First-principles data

We ran r2SCAN meta-GGA on N-doped Σ11 (113)[1-10] symmetric tilt grain boundary in fcc Cu (most stable site, one solute atom per 0.85 nm²) and found that its distance from the N solute to the nearest Cu atom is 1.99 angstrom, its Q_Bader(N solute) is -1.24 e and its V_Voronoi of the N solute is 7.6 Å³. When interfacial N in the Cu(111)/Ta-TaN(0001) coincidence interface (Ta-terminated TaN, WC structure type) (most stable site, one solute atom per 0.66 nm², matched at 4:3 surface cells, rotated by 30°, TaN strained by -0.6% and -0.6%) is calculated with r2SCAN meta-GGA (remark: an idealized interface, with no sites tried inside the TaN), the distance from the N solute to the nearest Cu atom is 1.90 angstrom, the distance from the N solute to the nearest Ta atom is 2.03 angstrom, the Q_Bader(N solute) is -1.52 e and the V_Voronoi of the N solute is 9.0 Å³.